Computed values

## Ge3SSeTe (P3m1), neutral Se vacancy, 24-atom cell, from the pure elements
DFT (LDA) results
formation energy E_f: 2.3 eV

## MoAs (I41md), (110) surface, 8.2 Å film
DFT (PBEsol) results
density of states N(E) averaged over approximately E_F ± 0.2 eV: 0.991 states/eV per atom

## Al2Cd, (100) film, about 9 Å thick ({110} on the underlying cubic axes), with Sn for the outermost Cd
DFT (PBE) results
average nearest-neighbour interatomic distance: 2.808 Å
out-of-plane distance between the outermost atoms: 7.438 Å
distance from a substituted site to the nearest host atom in the film: 2.986 Å

## TaNbC2 (P4/mmm)
revTPSS results
density of states N(E) averaged over approximately E_F ± 0.4 eV: 0.332 states/eV per atom